CH<sub>2</sub>NH<sub>2</sub>(ads) → CH<sub>2</sub>(ads) + NH<sub>2</sub>(ads) on hexagonal MoSi<sub>2</sub>(10-11) (Si termination) was studied in harmonic transition-state theory on rev-vdW-DF2 (remark: this method missed its lab check on barriers; the surface itself rearranges), where its log10 of the forward rate constant in s⁻¹ at 200 °C equals 2.2, its log10 of the forward rate constant in s⁻¹ at 300 °C equals 4.3 and its log10 of the forward rate constant in s⁻¹ at 400 °C equals 5.7.
Within harmonic transition-state theory on r2SCAN+rVV10//rev-vdW-DF2, the reaction cyclo[C(CH2CH3)CH2CHCHCHCH]* → PhEt* + H* on Mo(321) (PhEt: ethylbenzene) (remark: the same calculation in rev-vdW-DF2 missed its lab check on barriers) is found to have a log10 of the forward rate constant in s⁻¹ at 200 °C of 10.9, a log10 of the forward rate constant in s⁻¹ at 300 °C of 11.4, a log10 of the forward rate constant in s⁻¹ at 400 °C of 11.8 and a log10 of the backward rate constant in site⁻¹ s⁻¹ at 300 °C and unit coverages of 2.8.
Within harmonic transition-state theory on RPBE//rev-vdW-DF2, the reaction BN* → B* + N* on Ru(0001) is found to have a log10 of the forward rate constant in s⁻¹ at 200 °C of 1.6, a log10 of the forward rate constant in s⁻¹ at 300 °C of 3.6, a log10 of the forward rate constant in s⁻¹ at 400 °C of 5.0 and a log10 of the backward rate constant in site⁻¹ s⁻¹ at 300 °C and unit coverages of 1.1.
the reaction CH2CNHC* → CH2CNC* + H* on Co/Si-terminated CoSi(100) was studied in harmonic transition-state theory on rev-vdW-DF2 (remark: this method missed its lab check on barriers), where its log10 of the forward rate constant in s⁻¹ at 200 °C equals -0.6, its log10 of the forward rate constant in s⁻¹ at 300 °C equals 1.8, its log10 of the forward rate constant in s⁻¹ at 400 °C equals 3.5 and its log10 of the backward rate constant in site⁻¹ s⁻¹ at 300 °C and unit coverages equals -1.2.
the reaction TiNCl* → TiCl* + N* on N/Ti-terminated TiN(100) was studied in harmonic transition-state theory on optB88-vdW//rev-vdW-DF2 (remark: the same calculation in rev-vdW-DF2 missed its lab check on barriers), where its log10 of the forward rate constant in s⁻¹ at 200 °C equals -23.2, its log10 of the forward rate constant in s⁻¹ at 300 °C equals -17.0, its log10 of the forward rate constant in s⁻¹ at 400 °C equals -12.5 and its log10 of the backward rate constant in site⁻¹ s⁻¹ at 300 °C and unit coverages equals 9.7.
Zn(C<sub>2</sub>H<sub>5</sub>) + H → Zn + C<sub>2</sub>H<sub>6</sub> (all species adsorbed on W(110)) was studied in harmonic transition-state theory on RPBE//rev-vdW-DF2 (remark: a lower path, on which other bonds change too, may exist), where its log10(k<sub>f</sub>/s⁻¹) at 200 °C, per site at unit coverages equals -5.0, its log10(k<sub>f</sub>/s⁻¹) at 300 °C, per site at unit coverages equals -1.8, its log10(k<sub>f</sub>/s⁻¹) at 400 °C, per site at unit coverages equals 0.4 and its log10 of the backward rate constant in site⁻¹ s⁻¹ at 300 °C and unit coverages equals 0.0.
Within harmonic transition-state theory on RPBE//rev-vdW-DF2, the reaction CHCHCHC* → CCHCHC* + H* on Si-terminated C54-TiSi2(111) (remark: the surface itself rearranges) is found to have a log10 of the forward rate constant in s⁻¹ at 200 °C of 3.3, a log10 of the forward rate constant in s⁻¹ at 300 °C of 5.1, a log10 of the forward rate constant in s⁻¹ at 400 °C of 6.4 and a log10 of the backward rate constant in site⁻¹ s⁻¹ at 300 °C and unit coverages of 8.1.
Within harmonic transition-state theory on RPBE//rev-vdW-DF2, the reaction Ta(CH3)Cl* → Ta(CH3)* + Cl* on N-terminated ε-TaN(10-11) is found to have a log10 of the forward rate constant in s⁻¹ at 200 °C of 6.7, a log10 of the forward rate constant in s⁻¹ at 300 °C of 8.0, a log10 of the forward rate constant in s⁻¹ at 400 °C of 8.9 and a log10 of the backward rate constant in site⁻¹ s⁻¹ at 300 °C and unit coverages of 7.4.
Within harmonic transition-state theory on r2SCAN+rVV10//rev-vdW-DF2, the reaction dmap* → CH3N(CH2)CH2CH(CH3)O* + H* on Ni(111) (dmap: 1-dimethylamino-2-propoxide) (remark: the same calculation in rev-vdW-DF2 missed its lab check on barriers) is found to have a log10 of the forward rate constant in s⁻¹ at 200 °C of 4.9, a log10 of the forward rate constant in s⁻¹ at 300 °C of 6.3, a log10 of the forward rate constant in s⁻¹ at 400 °C of 7.3 and a log10 of the backward rate constant in site⁻¹ s⁻¹ at 300 °C and unit coverages of 6.2.
Within harmonic transition-state theory on optB88-vdW//rev-vdW-DF2, the reaction CH3CH(CH2)NC(CH3)O* → CH3CH(CH)NC(CH3)O* + H* on Co(0001) (remark: the same calculation in rev-vdW-DF2 missed its lab check on barriers) is found to have a log10 of the forward rate constant in s⁻¹ at 200 °C of 8.8, a log10 of the forward rate constant in s⁻¹ at 300 °C of 9.6, a log10 of the forward rate constant in s⁻¹ at 400 °C of 10.2 and a log10 of the backward rate constant in site⁻¹ s⁻¹ at 300 °C and unit coverages of 7.5.
Within harmonic transition-state theory on r2SCAN+rVV10//rev-vdW-DF2, the reaction Ru(CO)4* → Ru(CO)3* + CO* on Al-terminated RuAl(100) (remark: the same calculation in rev-vdW-DF2 missed its lab check on barriers; it probably has a faster way to split) is found to have a log10 of the forward rate constant in s⁻¹ at 200 °C of 12.5, a log10 of the forward rate constant in s⁻¹ at 300 °C of 12.5, a log10 of the forward rate constant in s⁻¹ at 400 °C of 12.5, a log10 of the backward rate constant in site⁻¹ s⁻¹ at 300 °C and unit coverages of 5.6 and a log10 of the probability of reaction per surface impingement from the gas at 300 °C of 0.0.
CHCCHC* → CCHC* + CH* on Rh(111) was studied in harmonic transition-state theory on optB88-vdW//rev-vdW-DF2 (remark: the same calculation in rev-vdW-DF2 missed its lab check on barriers; a much lower path may exist), where its log10 of the forward rate constant in s⁻¹ at 200 °C equals -0.8, its log10 of the forward rate constant in s⁻¹ at 300 °C equals 1.6, its log10 of the forward rate constant in s⁻¹ at 400 °C equals 3.3 and its log10 of the backward rate constant in site⁻¹ s⁻¹ at 300 °C and unit coverages equals 2.2.
Within harmonic transition-state theory on rev-vdW-DF2, the dissociation of adsorbed RuCl3 into adsorbed RuCl2 and adsorbed Cl on the Ru/Si-terminated (110) surface of CsCl-type RuSi (remark: this method missed its lab check on barriers; the saddle has no imaginary mode on a rigid slab) is found to have a log10 of the forward rate constant in s⁻¹ at 200 °C of 9.5, a log10 of the forward rate constant in s⁻¹ at 300 °C of 10.2, a log10 of the forward rate constant in s⁻¹ at 400 °C of 10.6 and a log10 of the backward rate constant in site⁻¹ s⁻¹ at 300 °C and unit coverages of 8.0.
the splitting of surface-bound SiO into adsorbed oxygen and silicon atoms on Al-terminated CuAl<sub>2</sub>(001) in the θ phase was studied in harmonic transition-state theory on optB88-vdW//rev-vdW-DF2 (remark: the same calculation in rev-vdW-DF2 missed its lab check on barriers), where its log10 of the forward rate constant in s⁻¹ at 200 °C equals 7.9, its log10 of the forward rate constant in s⁻¹ at 300 °C equals 8.8, its log10 of the forward rate constant in s⁻¹ at 400 °C equals 9.4, its log10 of the backward rate constant in site⁻¹ s⁻¹ at 300 °C and unit coverages equals -2.1 and its log10 of the probability of reaction per surface impingement from the gas at 300 °C equals 0.0.
the reaction SiCl* → Cl* + Si* on Si-terminated MnP-type RhSi(011) (axes b < a < c) was studied in harmonic transition-state theory on r2SCAN+rVV10//rev-vdW-DF2 (remark: the same calculation in rev-vdW-DF2 missed its lab check on barriers), where its log10 of the forward rate constant in s⁻¹ at 200 °C equals 7.4, its log10 of the forward rate constant in s⁻¹ at 300 °C equals 8.3, its log10 of the forward rate constant in s⁻¹ at 400 °C equals 8.9 and its log10 of the backward rate constant in site⁻¹ s⁻¹ at 300 °C and unit coverages equals 5.3.
loss of one H atom from adsorbed CH<sub>2</sub>OH to the surface, forming HCHO* and H*, on Si-terminated NbSi<sub>2</sub>(10-12) was studied in harmonic transition-state theory on rev-vdW-DF2 (remark: this method missed its lab check on barriers), where its log10 of the forward rate constant in s⁻¹ at 200 °C equals 6.4, its log10 of the forward rate constant in s⁻¹ at 300 °C equals 7.5 and its log10 of the forward rate constant in s⁻¹ at 400 °C equals 8.3.
Within harmonic transition-state theory on optB88-vdW//rev-vdW-DF2, the splitting of SiH<sub>3</sub>CH<sub>2</sub>CHCH<sub>2</sub>* into CH<sub>2</sub>CHCH<sub>2</sub>* and SiH<sub>3</sub>* on the NiSi<sub>2</sub>(111) surface with silicon as the outermost layer (remark: the same calculation in rev-vdW-DF2 missed its lab check on barriers) is found to have a log10 of the forward rate constant in s⁻¹ at 200 °C of 1.2, a log10 of the forward rate constant in s⁻¹ at 300 °C of 3.3, a log10 of the forward rate constant in s⁻¹ at 400 °C of 4.8, a log10 of the backward rate constant in site⁻¹ s⁻¹ at 300 °C and unit coverages of -0.5 and a log10 of the probability of reaction per surface impingement from the gas at 300 °C of -5.7.
Within harmonic transition-state theory on rev-vdW-DF2, the reaction Ir(cyclo[C(CHCH3)CHCHCHCH])* → Ir* + cyclo[C(CHCH3)CHCHCHCH]* on Al/Ir-terminated IrAl(110) (remark: this method missed its lab check on barriers; a much lower path may exist) is found to have a log10 of the forward rate constant in s⁻¹ at 200 °C of -1.6, a log10 of the forward rate constant in s⁻¹ at 300 °C of 1.0, a log10 of the forward rate constant in s⁻¹ at 400 °C of 2.9 and a log10 of the backward rate constant in site⁻¹ s⁻¹ at 300 °C and unit coverages of 6.9.
Within harmonic transition-state theory on optB88-vdW//rev-vdW-DF2, the reaction Al(CH<sub>3</sub>CH(CH<sub>2</sub>)CH<sub>3</sub>)* → Al* + CH<sub>3</sub>CH(CH<sub>2</sub>)CH<sub>3</sub>* on Al/Sc-terminated Al<sub>3</sub>Sc(111) (remark: the same calculation in rev-vdW-DF2 missed its lab check on barriers) is found to have a log10 of the forward rate constant in s⁻¹ at 200 °C of 0.8, a log10 of the forward rate constant in s⁻¹ at 300 °C of 2.9, a log10 of the forward rate constant in s⁻¹ at 400 °C of 4.4 and a log10 of the backward rate constant in site⁻¹ s⁻¹ at 300 °C and unit coverages of 6.0.
Within harmonic transition-state theory on optB88-vdW//rev-vdW-DF2, *Al(CH<sub>3</sub>)<sub>2</sub>BrCl + *TaBr<sub>4</sub> → *Ta(CH<sub>3</sub>)Br<sub>4</sub> + *Al(CH<sub>3</sub>)BrCl on Al-terminated Al<sub>3</sub>Ta(110) (remark: the same calculation in rev-vdW-DF2 missed its lab check on barriers; only an estimate, as no saddle converged) is found to have a log10(k<sub>f</sub>/s⁻¹) at 200 °C, per site at unit coverages of -9.1, a log10(k<sub>f</sub>/s⁻¹) at 300 °C, per site at unit coverages of -5.4, a log10(k<sub>f</sub>/s⁻¹) at 400 °C, per site at unit coverages of -2.8 and a log10 of the backward rate constant in site⁻¹ s⁻¹ at 300 °C and unit coverages of 0.6.
Within harmonic transition-state theory on optB88-vdW//rev-vdW-DF2, the reaction Cu(hfac)* + O* → Cu(CF3C(O)CC(CF3)O)* + OH* on Cu(111) (hfac: hexafluoroacetylacetonate) (remark: the same calculation in rev-vdW-DF2 missed its lab check on barriers) is found to have a log10(k<sub>f</sub>/s⁻¹) at 200 °C, per site at unit coverages of -3.6, a log10(k<sub>f</sub>/s⁻¹) at 300 °C, per site at unit coverages of -0.7, a log10(k<sub>f</sub>/s⁻¹) at 400 °C, per site at unit coverages of 1.3 and a log10 of the backward rate constant in site⁻¹ s⁻¹ at 300 °C and unit coverages of 1.5.
Within harmonic transition-state theory on RPBE//rev-vdW-DF2, the reaction SiHCH<sub>2</sub>CHCH<sub>2</sub>* → CH<sub>2</sub>CHCH<sub>2</sub>* + SiH* on Si-terminated PtSi(011) (axes b < a < c) (remark: the saddle has no imaginary mode on a rigid slab) is found to have a log10 of the forward rate constant in s⁻¹ at 200 °C of 8.8, a log10 of the forward rate constant in s⁻¹ at 300 °C of 9.8, a log10 of the forward rate constant in s⁻¹ at 400 °C of 10.5 and a log10 of the backward rate constant in site⁻¹ s⁻¹ at 300 °C and unit coverages of 11.8.
the reaction CH3CCH3* → CH3CCH2* + H* on Si-terminated tetragonal WSi2(112) was studied in harmonic transition-state theory on optB88-vdW//rev-vdW-DF2 (remark: the same calculation in rev-vdW-DF2 missed its lab check on barriers), where its log10 of the forward rate constant in s⁻¹ at 200 °C equals 6.6, its log10 of the forward rate constant in s⁻¹ at 300 °C equals 7.8, its log10 of the forward rate constant in s⁻¹ at 400 °C equals 8.7 and its log10 of the backward rate constant in site⁻¹ s⁻¹ at 300 °C and unit coverages equals 2.6.
the reaction Ir(EtCp)(chd)* → Ir(EtCp)* + chd* on Ir(111) (chd: 1,3-cyclohexadiene) was studied in harmonic transition-state theory on r2SCAN+rVV10//rev-vdW-DF2 (remark: the same calculation in rev-vdW-DF2 missed its lab check on barriers; the path may rise further; only an estimate, as no saddle converged), where its log10 of the forward rate constant in s⁻¹ at 200 °C equals 6.7, its log10 of the forward rate constant in s⁻¹ at 300 °C equals 7.9, its log10 of the forward rate constant in s⁻¹ at 400 °C equals 8.7, its log10 of the backward rate constant in site⁻¹ s⁻¹ at 300 °C and unit coverages equals -21.5 and its log10 of the probability of reaction per surface impingement from the gas at 300 °C equals 0.0.